We ran r2SCAN on the (331) face of Heusler LiAg₂Sn and found that its γ_surf is 0.74 J/m^2.
When Pb2CrVO7F in P21 (temperature: 300) is calculated with Boltzmann equation in PET-MAD, on a structure that the potential relaxed and DFT didn't, the average phonon linewidth-to-frequency ratio at room temperature from the Boltzmann transport equation with a machine-learned interatomic potential is 12.03 %.
We ran time-dependent r²SCAN on orthorhombic WOs₂Ir in Cmcm, no. 63 and found that its main EELS peak energy (TDDFT) is 30.1 eV.
We ran r2SCAN on trigonal Bi₂Se₂S in P3̄m1, no. 164 and found that its ΔHf is -0.43 eV/atom.
We ran r2SCAN on tetragonal Mn2B in I4/mcm and found that its largest local moment is 2.62 μB, its net magnetization is 0.03 T, its absolute spin polarisation at the Fermi level is 39 % and its energy advantage of parallel spin alignment over the best alternative arrangement is -277 meV per magnetic atom.
We ran r2SCAN on the (101) surface of Pd2B in Pnnm and found that its γ_surf is 1.67 J/m^2.
We ran Boltzmann equation in r²SCAN on wurtzite BeTe (temperature: 300) and found that its lattice thermal conductivity (κxx + κyy + κzz)/3 at room temperature in r2SCAN is 60.2 W m-1 K-1, its lattice thermal conductivity along the least conductive direction at room temperature (BTE, r2SCAN) is 58.08 W m-1 K-1, its highest-to-lowest directional ratio of lattice thermal conductivity κl at room temperature obtained by solving the BTE with r2SCAN force constants is 1.05, its average phonon broadening relative to mode frequency at room temperature from the BTE with the r2SCAN functional is 0.25 % and its fraction of the phonon thermal conductivity carried by interband tunneling at room temperature (r2SCAN BTE) is 0.05 %.
When Ag3AlTe3 in P21 is calculated with r²SCAN+rVV10, the crystal density is 6.27 g cm⁻³ and the atomisation energy per atom is 3.16 eV/atom.
We ran r2SCAN on tetragonal Fe₈Co₃Ga in P4/mmm, no. 123 and found that its bulk modulus B is 182 GPa.
When 2H-TaS2 in P63/mmc is calculated with optB86b-vdW, the total magnetic moment per atom is 0.00 μ_B/atom.
We ran r²SCAN+rVV10 on monoclinic NbVO₅ in Cm, no. 8 and found that its shear modulus G is 46 GPa and its E-modulus is 123 GPa.
When the (011) surface of Sc6Ag5 in Immm is calculated with r2SCAN, the workfunction is 3.24 eV.